Computed values

Crystal, Method, Remark, Result
amorphous Sb36Ge14Te50, r2SCAN+rVV10, a learned potential made the glass; this method failed its lab check; its conductivities tend to be low, Allen-Feldman thermal conductivity (100 K) 0.144 W/(m K); Allen-Feldman thermal conductivity (150 K) 0.150 W/(m K); Allen-Feldman thermal conductivity (200 K) 0.152 W/(m K); Allen-Feldman thermal conductivity (250 K) 0.154 W/(m K); Allen-Feldman thermal conductivity (400 K) 0.155 W/(m K); Allen-Feldman thermal conductivity (500 K) 0.155 W/(m K)
amorphous Ge44Sb14Te31Se11 (at.%), r2SCAN+rVV10, a learned potential made the glass; this method failed its lab check; its conductivities tend to be low, Allen-Feldman thermal conductivity (100 K) 0.153 W/(m K); Allen-Feldman thermal conductivity (150 K) 0.161 W/(m K); Allen-Feldman thermal conductivity (200 K) 0.164 W/(m K); Allen-Feldman thermal conductivity (250 K) 0.166 W/(m K); Allen-Feldman thermal conductivity (400 K) 0.167 W/(m K); Allen-Feldman thermal conductivity (500 K) 0.168 W/(m K)
"amorphous Ga2O3–In2O3–SnO2 (27.5 mol% Ga2O3, 25.2 mol% In2O3, 47.3 mol% SnO2)", r2SCAN+rVV10, a learned potential made the glass; this method failed its lab check; its conductivities tend to be low, Allen-Feldman thermal conductivity (100 K) 0.446 W/(m K); Allen-Feldman thermal conductivity (150 K) 0.589 W/(m K); Allen-Feldman thermal conductivity (200 K) 0.687 W/(m K); Allen-Feldman thermal conductivity (250 K) 0.755 W/(m K); Allen-Feldman thermal conductivity (400 K) 0.862 W/(m K); Allen-Feldman thermal conductivity (500 K) 0.895 W/(m K)
a-Hf0.39Zr0.36La0.25O1.88, r2SCAN+rVV10, a learned potential made the glass; this method failed its lab check; its conductivities tend to be low, Allen-Feldman thermal conductivity (600 K) 0.976 W/(m K)
amorphous (SnO2)0.81(Al2O3)0.107(In2O3)0.083, r2SCAN+rVV10, a learned potential made the glass; this method failed its lab check; its conductivities tend to be low, Allen-Feldman thermal conductivity (600 K) 0.935 W/(m K)
amorphous Sn79W13Ga8 oxide, r2SCAN+rVV10, a learned potential made the glass; this method failed its lab check; its conductivities tend to be low, Allen-Feldman thermal conductivity (100 K) 0.399 W/(m K); Allen-Feldman thermal conductivity (150 K) 0.526 W/(m K); Allen-Feldman thermal conductivity (200 K) 0.614 W/(m K); Allen-Feldman thermal conductivity (250 K) 0.676 W/(m K); Allen-Feldman thermal conductivity (400 K) 0.775 W/(m K); Allen-Feldman thermal conductivity (500 K) 0.806 W/(m K)
amorphous As15Te33Se26S26 (at.%), r2SCAN+rVV10, a learned potential made the glass; this method failed its lab check; its conductivities tend to be low, Allen-Feldman thermal conductivity (600 K) 0.139 W/(m K)
amorphous (SiO2)0.573(CaO)0.208(ZrO2)0.177(B2O3)0.042, r2SCAN+rVV10, a learned potential made the glass; this method failed its lab check; its conductivities tend to be low, Allen-Feldman thermal conductivity (100 K) 0.407 W/(m K); Allen-Feldman thermal conductivity (150 K) 0.542 W/(m K); Allen-Feldman thermal conductivity (200 K) 0.631 W/(m K); Allen-Feldman thermal conductivity (250 K) 0.693 W/(m K); Allen-Feldman thermal conductivity (400 K) 0.802 W/(m K); Allen-Feldman thermal conductivity (500 K) 0.842 W/(m K)
amorphous (SiO2)0.947(Al2O3)0.053, r2SCAN+rVV10, a learned potential made the glass; this method failed its lab check; its conductivities tend to be low, Allen-Feldman thermal conductivity (100 K) 0.455 W/(m K); Allen-Feldman thermal conductivity (150 K) 0.639 W/(m K); Allen-Feldman thermal conductivity (200 K) 0.768 W/(m K); Allen-Feldman thermal conductivity (250 K) 0.862 W/(m K); Allen-Feldman thermal conductivity (400 K) 1.03 W/(m K); Allen-Feldman thermal conductivity (500 K) 1.10 W/(m K)
amorphous Ge44Sb21S23Se12, r2SCAN+rVV10, a learned potential made the glass; this method failed its lab check; its conductivities tend to be low, Allen-Feldman thermal conductivity (100 K) 0.180 W/(m K); Allen-Feldman thermal conductivity (150 K) 0.194 W/(m K); Allen-Feldman thermal conductivity (200 K) 0.199 W/(m K); Allen-Feldman thermal conductivity (250 K) 0.202 W/(m K); Allen-Feldman thermal conductivity (400 K) 0.206 W/(m K); Allen-Feldman thermal conductivity (500 K) 0.207 W/(m K)
amorphous Si88H12 (density 2.281 g/cm³), r2SCAN+rVV10, a learned potential made the glass; this method failed its lab check; its conductivities tend to be low, Allen-Feldman thermal conductivity (100 K) 0.420 W/(m K); Allen-Feldman thermal conductivity (150 K) 0.545 W/(m K); Allen-Feldman thermal conductivity (200 K) 0.618 W/(m K); Allen-Feldman thermal conductivity (250 K) 0.662 W/(m K); Allen-Feldman thermal conductivity (400 K) 0.720 W/(m K); Allen-Feldman thermal conductivity (500 K) 0.735 W/(m K)
amorphous (HfO2)0.742(La2O3)0.258, r2SCAN+rVV10, a learned potential made the glass; this method failed its lab check; its conductivities tend to be low, Allen-Feldman thermal conductivity (100 K) 0.418 W/(m K); Allen-Feldman thermal conductivity (150 K) 0.557 W/(m K); Allen-Feldman thermal conductivity (200 K) 0.656 W/(m K); Allen-Feldman thermal conductivity (250 K) 0.725 W/(m K); Allen-Feldman thermal conductivity (400 K) 0.831 W/(m K); Allen-Feldman thermal conductivity (500 K) 0.862 W/(m K)
amorphous (HfO2)0.758(Ta2O5)0.242, r2SCAN+rVV10, a learned potential made the glass; this method failed its lab check; its conductivities tend to be low, Allen-Feldman thermal conductivity (100 K) 0.390 W/(m K); Allen-Feldman thermal conductivity (150 K) 0.532 W/(m K); Allen-Feldman thermal conductivity (200 K) 0.643 W/(m K); Allen-Feldman thermal conductivity (250 K) 0.725 W/(m K); Allen-Feldman thermal conductivity (400 K) 0.866 W/(m K); Allen-Feldman thermal conductivity (500 K) 0.911 W/(m K)
amorphous Ge16Si7As9Se68 (at.%), r2SCAN+rVV10, a learned potential made the glass; this method failed its lab check; its conductivities tend to be low, Allen-Feldman thermal conductivity (600 K) 0.137 W/(m K)
amorphous zinc silicon oxide (Si/(Zn+Si) = 0.3), r2SCAN+rVV10, a learned potential made the glass; this method failed its lab check; its conductivities tend to be low, Allen-Feldman thermal conductivity (600 K) 0.744 W/(m K)
amorphous Ta52Ba19Ti17W12 oxide, r2SCAN+rVV10, a learned potential made the glass; this method failed its lab check; its conductivities tend to be low, Allen-Feldman thermal conductivity (100 K) 0.310 W/(m K); Allen-Feldman thermal conductivity (150 K) 0.408 W/(m K); Allen-Feldman thermal conductivity (200 K) 0.480 W/(m K); Allen-Feldman thermal conductivity (250 K) 0.534 W/(m K); Allen-Feldman thermal conductivity (400 K) 0.627 W/(m K); Allen-Feldman thermal conductivity (500 K) 0.658 W/(m K)
amorphous Si21As46Se33 (at.%), r2SCAN+rVV10, a learned potential made the glass; this method failed its lab check; its conductivities tend to be low, Allen-Feldman thermal conductivity (100 K) 0.133 W/(m K); Allen-Feldman thermal conductivity (150 K) 0.143 W/(m K); Allen-Feldman thermal conductivity (200 K) 0.148 W/(m K); Allen-Feldman thermal conductivity (250 K) 0.151 W/(m K); Allen-Feldman thermal conductivity (400 K) 0.155 W/(m K); Allen-Feldman thermal conductivity (500 K) 0.156 W/(m K)
amorphous Ga7Se93, r2SCAN+rVV10, a learned potential made the glass; this method failed its lab check; its conductivities tend to be low, Allen-Feldman thermal conductivity (600 K) 0.141 W/(m K)
amorphous Sb16S84, r2SCAN+rVV10, a learned potential made the glass; this method failed its lab check; its conductivities tend to be low, Allen-Feldman thermal conductivity (100 K) 0.133 W/(m K); Allen-Feldman thermal conductivity (150 K) 0.143 W/(m K); Allen-Feldman thermal conductivity (200 K) 0.147 W/(m K); Allen-Feldman thermal conductivity (250 K) 0.149 W/(m K); Allen-Feldman thermal conductivity (400 K) 0.152 W/(m K); Allen-Feldman thermal conductivity (500 K) 0.152 W/(m K)
amorphous Ta80Pb20 oxide, r2SCAN+rVV10, a learned potential made the glass; this method failed its lab check; its conductivities tend to be low, Allen-Feldman thermal conductivity (600 K) 0.681 W/(m K)
amorphous Zr0.51Si0.49O1.15N0.57, r2SCAN+rVV10, a learned potential made the glass; this method failed its lab check; its conductivities tend to be low, Allen-Feldman thermal conductivity (600 K) 1.06 W/(m K)
amorphous La0.54Y0.24Al0.22O0.77N0.49, r2SCAN+rVV10, a learned potential made the glass; this method failed its lab check; its conductivities tend to be low, Allen-Feldman thermal conductivity (100 K) 0.396 W/(m K); Allen-Feldman thermal conductivity (150 K) 0.530 W/(m K); Allen-Feldman thermal conductivity (200 K) 0.620 W/(m K); Allen-Feldman thermal conductivity (250 K) 0.681 W/(m K); Allen-Feldman thermal conductivity (400 K) 0.770 W/(m K); Allen-Feldman thermal conductivity (500 K) 0.796 W/(m K)
"amorphous In2O3–SnO2 (55 mol% In2O3, 45 mol% SnO2)", r2SCAN+rVV10, a learned potential made the glass; this method failed its lab check; its conductivities tend to be low, Allen-Feldman thermal conductivity (100 K) 0.440 W/(m K); Allen-Feldman thermal conductivity (150 K) 0.584 W/(m K); Allen-Feldman thermal conductivity (200 K) 0.685 W/(m K); Allen-Feldman thermal conductivity (250 K) 0.755 W/(m K); Allen-Feldman thermal conductivity (400 K) 0.860 W/(m K); Allen-Feldman thermal conductivity (500 K) 0.891 W/(m K)
amorphous (ZrO2)0.743(TiO2)0.147(Al2O3)0.047(HfO2)0.063, r2SCAN+rVV10, a learned potential made the glass; this method failed its lab check; its conductivities tend to be low, Allen-Feldman thermal conductivity (100 K) 0.471 W/(m K); Allen-Feldman thermal conductivity (150 K) 0.689 W/(m K); Allen-Feldman thermal conductivity (200 K) 0.850 W/(m K); Allen-Feldman thermal conductivity (250 K) 0.964 W/(m K); Allen-Feldman thermal conductivity (400 K) 1.15 W/(m K); Allen-Feldman thermal conductivity (500 K) 1.20 W/(m K)